MnFePt$_{14}$ [Amm2] was studied in r²SCAN, where its calculated band gap with spin-orbit coupling equals 0.00 eV.
NaLuAs$_2$O$_7$ [C2] was studied in r²SCAN, where its formation energy equals -2.15 eV/atom.
Sr$_3$Co$_4$Sn$_4$ [I$\bar{4}$3m] was studied in r²SCAN, where its absorption of a small sphere in water (400 to 700 nm) equals 18 μm²/μm³ and its absorption of a small sphere in water (700 to 1350 nm) equals 5.3 μm²/μm³.
Within r²SCAN, Hf$_3$ZnAl$_2$ [P4/mmm] is found to have a plasma frequency of 4.80 eV, a rms Fermi velocity of 4.38 ×10⁵ m/s, a resistivity times mean free path of 10.3 ×10⁻¹⁶ Ω m², a lowest plasma frequency of 3.59 eV, a highest plasma frequency of 5.30 eV and a resistivity times mean free path along best axis of 8.48 ×10⁻¹⁶ Ω m².
Within r²SCAN, NdMgGa [P$\bar{6}$2m] is found to have a field gradient Vzz (Mg) of -0.46 ×10²¹ V/m², a field gradient's asymmetry (Mg) of 0.47, a quadrupole coupling size (Mg) of 2.22 MHz and a highest NQR line (Mg) of 0.639 MHz.
C$_{12}$H$_{10}$F$_3$N$_3$O [P$\bar{1}$] was studied in r2SCAN+rVV10, where its electron effective mass equals 16.00 m_e.
HfCo$_4$Si$_2$ [P4$_2$/mnm] was studied in r²SCAN, where its formation energy equals -0.45 eV/atom.
Within r²SCAN, Ba$_2$Ag$_3$Au [Fmmm] is found to have an electrons per atom (filled shells, Ba 5p) of 6.0, a band centre from the Fermi level (filled shells, Ba 5p) of -14.23 eV, an electrons per atom (filled shells, Ag 4d) of 9.9, a band centre from the Fermi level (filled shells, Ag 4d) of -4.97 eV, an electrons per atom (filled shells, Au 5d) of 9.9 and a band centre from the Fermi level (filled shells, Au 5d) of -4.46 eV.